Calculated properties

crystal, space group, case, theory, remark, result
cubic Cs3AlF6, -, "neutral vacancy on the Cs sublattice (6-fold site), simulation box of 40 atoms", r2SCAN, -, total spin magnetic moment of the cell 1 Bohr magnetons; maximum local spin moment 0.103 Bohr magnetons
Mg5ZnO6, P31m, "neutral vacancy on the Mg sublattice (site 1 of 2), simulation box of 36 atoms", r2SCAN, -, total spin magnetic moment of the cell 2 Bohr magnetons; maximum local spin moment 0.414 Bohr magnetons
Cd5BeS3Se3, P3m1, "substitutional P on the S site (site 1 of 3), 1 in every 12 substituted", r2SCAN, "doubtful: the moment doesn't fit the electron count, so bands are partly filled on this k-mesh", total spin magnetic moment of the cell 0.556 Bohr magnetons; maximum local spin moment 0.177 Bohr magnetons
Al2PAs, R3m, "neutral vacancy on the P sublattice, 28-atom supercell under +1.2% (0001) biaxial strain ({111} of the parent cubic lattice)", PBEsol, -, total spin magnetic moment of the cell 1 Bohr magnetons; maximum local spin moment 0.056 Bohr magnetons
MgBi2TiS6, R3, "substitutional Cd on the Bi site (site 2 of 2), 1 in every 6 substituted", PBEsol0, doubtful, total spin magnetic moment of the cell 0.000 Bohr magnetons; maximum local spin moment 0.000 Bohr magnetons
gamma-Li2BeSiO4, -, "substitutional F on the O site (site 1 of 2), 6.25% F doping", PBEsol, -, total spin magnetic moment of the cell 1 Bohr magnetons; maximum local spin moment 0.092 Bohr magnetons
Mg4STe3, P3m1, "substitutional As on the Te site (site 3 of 3), 1 in every 12 substituted", PBEsol, "doubtful: the moment doesn't fit the electron count, so bands are partly filled on this k-mesh", total spin magnetic moment of the cell 0.780 Bohr magnetons; maximum local spin moment 0.186 Bohr magnetons
SrTiO3, Cm, "V substituting for Ti, under +0.75% of biaxial strain in the (11-20) plane, 16.7% V", PBE+U, -, total spin magnetic moment of the cell 1 Bohr magnetons; maximum local spin moment 0.959 Bohr magnetons
GaAl5N6, Cm, "neutral N vacancy (site 3 of 6), 36-atom cell", PBE, -, total spin magnetic moment of the cell 1 Bohr magnetons; maximum local spin moment 0.027 Bohr magnetons
Sn5S7Se3, P3m1, "substitutional As on the S site (site 6 of 7), 4.76% As doping", PBE+D3(BJ), doubtful, total spin magnetic moment of the cell 0.215 Bohr magnetons; maximum local spin moment 0.042 Bohr magnetons
Ge3Si3N8, R3, "C substituting for N (next to 3 Si), 1 in 16", PBEsol, -, total spin magnetic moment of the cell 1 Bohr magnetons; maximum local spin moment 0.368 Bohr magnetons
MgCaZnO3, P3m1, "neutral vacancy on the Zn sublattice, simulation box of 24 atoms", r2SCAN, -, total spin magnetic moment of the cell 2 Bohr magnetons; maximum local spin moment 0.406 Bohr magnetons
InGa5N6, Cm, "substitutional C on the N site (site 1 of 6), 1 in every 18 substituted", PBE+D3, -, total spin magnetic moment of the cell 1 Bohr magnetons; maximum local spin moment 0.513 Bohr magnetons
WN2, Fd-3m, "substitutional C on the N site, 1 in every 16 substituted", PBE, doubtful, total spin magnetic moment of the cell 1 Bohr magnetons
CrOCl, -, "neutral Cr vacancy in a sheet, 24-atom cell", LDA, -, total spin magnetic moment of the cell 18 Bohr magnetons; maximum local spin moment 2.519 Bohr magnetons
Cd2GaTaP4, Pmm2, "substitutional Si on the P site (next to 2 Cd and 2 Ta), 1 in every 16 substituted", PBE, -, total spin magnetic moment of the cell 0.989 Bohr magnetons; maximum local spin moment 0.301 Bohr magnetons